First-principles data

A Si atom (in ClH2Si; bonded to 2 H and Cl, and to F of the surface) of reacted SiH2Cl2 (split into ClFH2Si (with F from the slab, with no bond to the surface) and Cl (on Zn)) on fluorinated wurtzite ZnO(10-10), with 11.9 F per nm² (coverage 0.75 per nm²) was studied in PBEsol ΔSCF on r2SCAN+rVV10 geometries (remark: not checked against measurements; the surface is metastable, as it has a lower form; other products may be lower), where its Si 2p3/2 binding energy minus that of Si coordinated by 2 H and 2 Cl in gas-phase SiH2Cl2 equals -0.08 eV.
A Si atom (in H2IO3Si; bonded to H, O and I, and to O of the surface) of the adsorbed product of the step O-SiH2I* + O3 → O-SiHI(OOOH)* (earlier: SiH2I2 binds at O-H and loses I as HI) on (101) surface of α-cristobalite SiO2 with a single-silanol density of 4.9 nm⁻² (surface coverage 0.61 nm⁻²) was studied in HSE06 ΔSCF on r2SCAN+rVV10 geometries (remark: not checked against measurements; the product may have lower forms), where its Si 2p3/2 binding energy minus that of Si coordinated by 2 H and 2 I in gas-phase SiH2I2 equals 0.43 eV.
Within r2SCAN ΔSCF on r2SCAN+rVV10 geometries, a Si atom (in SiH3; bonded to 3 H, and to O of the surface) of reacted trisilylamine (split into H6NSi2 (on Hf) and SiH3 (on O)) on surface-fluorinated monoclinic HfO2(001) bearing 7.6 bridging fluorine atoms per square nanometer (surface coverage 0.95 nm⁻²) (remark: not checked against measurements; one of several forms of this termination; the surface is metastable, as it has a lower form; other products may be lower) is found to have a Si 2p3/2 core-level shift with respect to gaseous SiH3(NSi2H6) (its Si bound to 3 H and N) of 0.24 eV, an initial-state Si 2p3/2 CLS vs. Si bonded to 3 H and N in gas-phase SiH3(NSi2H6) of 1.35 eV and a Si 2p3/2 CLS final-state contribution (ref. Si bonded to 3 H and N, gaseous SiH3(NSi2H6)) of -1.11 eV.
Within r2SCAN ΔSCF on r2SCAN+rVV10 geometries, a Si atom (in SiH2; bonded to 2 H, and to 2 O of the surface) of reacted SiH2Cl2 (split into SiH2 (on O) and 2 × Cl (on La)) on hydroxylated (0001) slab of hexagonal La2O3 (OH coverage: 10.0 nm⁻²) (surface coverage 0.83 nm⁻²) (remark: not checked against measurements; one of several forms of this termination; the surface is metastable, as it has a lower form; other products may be lower; a little less sure, as it converged slowly) is found to have a Si 2p3/2 binding energy minus that of Si coordinated by 2 H and 2 Cl in gas-phase SiH2Cl2 of -2.58 eV and a Si 2p3/2 final-state shift with respect to Si bonded to 2 H and 2 Cl in the free SiH2Cl2 molecule of -0.90 eV.
A Si atom (bonded to 2 F, and to O of the surface) of intact adsorbed SiF2 on clean (0001) face of Al2O3 in the alpha phase (surface coverage 0.73 nm⁻²) was studied in HSE06 ΔSCF on r2SCAN+rVV10 geometries (remark: not checked against measurements; partly dissociated, with a bond stretched by over 18%; at best metastable, as a reacted form is lower), where its ΔEB(Si 2p3/2) relative to Si bound to 2 F in SiF2(g) equals -2.77 eV.